First-principles data

Task: estimate the HSE12 result for the (101) surface of VRu3Ge2 (P4/mmm) (film thickness 8.5 Å).
Answer: calculated band gap 0.0 eV

Q: What does DFT-HSE06 give for the (0001) surface of hexagonal LaH3O3 (film thickness 9.5 Å)?
A: The calculated smallest direct gap is 5.497 eV.

Task: estimate the DFT-HSE06 result for the (11-20) surface of Y2NO (R-3m) (film thickness 10.2 Å).
Answer: density of states within about 0.2 eV of the Fermi level 0.232 states/eV per atom

Q: What does r2SCAN-L give for TiHfTaSe6 (P3m1)?
A: The density of states within about 0.4 eV of the Fermi level is 0.344 states/eV per atom.

Q: What does DFT-r2SCAN give for a neutral Al vacancy (next to 6 Al, 2 Co, 2 Ir and 4 Ni) in IrCoNiAl3 (Amm2) (24-atom supercell)?
A: The density of states within about 0.4 eV of the Fermi level is 0.318 states/eV per atom, the spin polarisation near the Fermi level is 23.12 %, the net spin moment of the cell is 3.156 μB and the largest spin moment on one atom is 0.994 μB.

Q: What does HISS give for a neutral Si vacancy (5-fold site) in Y2Pd4ZnSi3 (P-4m2) (30-atom cell)?
A: The density of states within about 0.4 eV of the Fermi level is 0.386 states/eV per atom.

Q: What does DFT-r2SCAN give for substitutional Pb on the Zr site in Hf3Zr2CN4 (C2/m) (substituted fraction x = 1/6)?
A: The substitution energy is 7.1 eV.

Q: What does DFT-HSE06 give for ordered Ta0.25Nb1.75O3 (R3)?
A: The calculated band gap is 0.7 eV.